Q: What does LDA give for the scandium indium nitride Sc4In3N7 in R3m (-4.5% [0001] uniaxial strain)?
A: The theoretical minimum direct energy gap is 1.440 eV.

Q: What does PBEsol give for the calcium cadmium zinc sulfide CaCd2Zn2S5 in R3m?
A: The theoretical minimum direct energy gap is 1.293 eV.